Simulation summary

| crystal | system | theory | remark | vertical emission energy if radiative (hole capture at charge +3) [eV] | vertical photoionization energy (hole release from charge +4) [eV] |
|---|---|---|---|---|---|
| monoclinic hafnia | Te_{O} center, 4-fold Hf-coordinated O site, mean distance 2.20 Å, total magnetic moment 0 μB for q = +4 and 1 μB for q = +3 | HISS | it has rearranged away from the named sites; one charge is never the lowest (negative U); an unsure charge correction; the host also self-traps holes; such values missed their lab check | 1.79 | 5.07 |